Rh2WO7 (space group P2_1) by r2SCAN+rVV10 => theoretical density 7.67 g/cm^3, decomposition energy ΔE_d (compound minus competing phases) 30 meV per atom, cohesive energy per atom 5.50 eV/atom, electronic density of states at the Fermi level N(E_F) 0.25 per eV per atom
CsNi4As7 (space group R-3) by DFT-r2SCAN => theoretical density 4.75 g/cm^3, decomposition energy ΔE_d (compound minus competing phases) 85 meV per atom, cohesive energy per atom 3.54 eV/atom
Y2CoSe2F4 (space group P2/m) by r2SCAN+rVV10 => computed minimum direct band gap 1.33 eV
Mg7Ni2Mn7O16 (space group P-42m) by r2SCAN+U => theoretical density 4.80 g/cm^3, decomposition energy ΔE_d (compound minus competing phases) 30 meV per atom
Nd2CoMnO6 (space group C2/m) by r2SCAN+U (remark: 4f moments left out) => total magnetic moment per atom 0.6 μB/atom
ZnSnN2 (zinc tin nitride) (space group Pmc2_1) by DFT-r2SCAN => formation energy per atom -0.1 eV/atom
Mn2N (dimanganese nitride) (space group P4_2/mnm) by DFT-r2SCAN => site magnetic moment (max.) 3.24 μB, spontaneous magnetization 0.00 T, magnitude of the spin polarization at the Fermi level 0.00 %, lowest energy among non-FM spin configurations, referenced to FM -243.6 meV per magnetic atom; vs measured: Mn2N (ξ-Fe2N type, Pbcn): ordered moment = 1.4 μB (for Mn, 230 K, neutron diffraction)
Li6Mn2ON2S (space group P4bm) by DFT-HSE06 => computed energy band gap 2.1 eV
PbFe2O4 (space group P1) by HSEsol => cell volume per atom 16 Å³ per atom
CdZnS2 (space group Pmc2_1), (110)-oriented surface by DFT-r2SCAN => E_surf 0.4 J m⁻²
La5Rh3Se2 (space group Cmmm) by DFT-r2SCAN => theoretical density 7.27 g/cm^3, decomposition energy ΔE_d (compound minus competing phases) 115 meV per atom, electronic density of states at the Fermi level N(E_F) 0.63 per eV per atom
SrNi4CuSi3 (space group Cmcm), double counting: fixed, bands: pbesol, kelvin: 600 by PBEsol+DMFT at 600 K with a fixed double counting, paramagnetic => energy gap from paramagnetic DMFT 0.0 eV, mass enhancement m*/m from DFT+DMFT 1.18, DMFT Sommerfeld coefficient per mole of formula units 10.6 mJ/(mol K²), largest long-time local moment (z component, paramagnetic DMFT) 0.04 μB, largest unscreened (instantaneous) local moment along one axis within DMFT 0.98 μB
Sr3CaH6F2 (space group Pm) by DFT-r2SCAN => cell volume per atom 14 Å³ per atom
Cs3BiTe3 (space group P2_13) by r2SCAN+rVV10 => elastic shear modulus 5 GPa, Young's modulus E 12 GPa
MgScV2MoN5 (space group P6_3mc), (10-13)-oriented surface by DFT-PBEsol => E_surf 2.1 J m⁻²
KCoO2 (space group Pna2_1) by r2SCAN+U => total magnetic moment per atom 0.0 μB/atom